First-principles data

Formula & System & Method & Remark & Ground-state Bader charge of Hf [e] & Final-state partial charge on Hf from Bader analysis, including the charge of the core hole [e] \\
\hline
clean m-HfO2(001) & surface Hf atom (bonded to 6 O; 0.8 Å below the adsorbate-free surface's top heavy atom) beside intact adsorbed SiMe3(NHSiMe3), areal coverage of 0.95 per square nanometer & r²SCAN on r²SCAN+rVV10 geometries & the surface is metastable, as it has a lower form; at best metastable, as a reacted form is lower; a bond of the surface opens & 2.64 & 2.77 \\